DFT results

ZrGeO4 (space group Cmmm) by r2SCAN meta-GGA => effective mass of electrons 0.40 m0
zinc monoxide (ZnO) (space group P3m1), (0001)-plane biaxial strain: +3.6%, cell clamped out of plane by TASK => effective mass of electrons 0.24 m0; vs experiment: unstrained ZnO (P63mc): electron mass = 0.28 m_e (density-of-states)
SnTlSbBr$_6$ (space group P312) by SCAN+rVV10 => effective mass of electrons 0.53 m0
Ge$_6$H$_{14}$O$_5$ (space group C2), at a pressure of 3 GPa by HLE16 => effective mass of electrons 1.03 m0
CaTiF5 (space group Immm) by r2SCAN meta-GGA (remark: not the ground state; doubtful) => effective mass of electrons 4.39 m0
Mg8SeTe7 (space group Pmm2) by HISS => effective mass of electrons 0.23 m0
ytterbium oxysulfide (Yb$_2$O$_2$S) (space group P$\bar{3}$m1) by HSE06 hybrid DFT (remark: doubtful) => effective mass of electrons 0.47 m0
PtSeO$_4$ (space group Cmcm) by HISS => effective mass of electrons 0.49 m0
Ga$_3$AlN$_4$ (space group Amm2), fixed AlIn$_3$N$_4$ cell by HSE06 hybrid DFT => effective mass of electrons 0.15 m0
ZnCa$_3$O$_4$ (space group Amm2) by r2SCAN meta-GGA => effective mass of electrons 0.41 m0
C$_{30}$H$_{20}$ (space group P$\bar{1}$) by AK13 (remark: doubtful) => effective mass of electrons 7.96 m0
ZrMgLiNaSe$_4$ (space group P2/m), uniaxial strain ε = -0.5% along [100] by r2SCAN meta-GGA => effective mass of electrons 0.49 m0
CsMgIrCl6 (space group P312) by PBEsol+SOC (remark: doubtful) => effective mass of electrons 4.20 m0
SrPbPBr (space group R3m) by r2SCAN+rVV10 => effective mass of electrons 0.27 m0
Al$_2$SeSCl$_2$ (space group Pm), uniaxial strain ε = -2.4% along [010] by rev-vdW-DF2 (remark: doubtful) => effective mass of electrons 0.29 m0
P$_4$SO$_6$ (space group P2$_1$/c), at a pressure of 1 GPa by r2SCAN+D3(BJ) => effective mass of electrons 1.31 m0
Al$_3$In$_3$P$_4$As$_2$ (space group P3m1) by MS0 (remark: doubtful) => effective mass of electrons 0.12 m0
Na$_2$BeF$_4$ (space group I$\bar{4}$2m) by PBEsol+D3(BJ) => effective mass of electrons 0.61 m0
SnSr$_2$I$_6$ (space group R$\bar{3}$m) by DFT-LDA => effective mass of electrons 0.37 m0
ZrAl$_2$BaO$_6$ (space group P2$_1$/c), biaxially strained by -1.2% in the (001) plane by DFT (PBEsol) (remark: doubtful) => effective mass of electrons 0.84 m0
C2H4P4 (space group Cc) by rVV10 => effective mass of electrons 0.88 m0
ScCd$_2$CuTe$_4$ (space group I$\bar{4}$2m) by r2SCAN meta-GGA => effective mass of electrons 0.52 m0
Zn$_2$CdMgO$_4$ (space group Cmmm) by DFT-LDA => effective mass of electrons 0.18 m0
CS$_{14}$ (space group R$\bar{3}$m), at a pressure of 1 GPa by DFT-LDA => effective mass of electrons 0.55 m0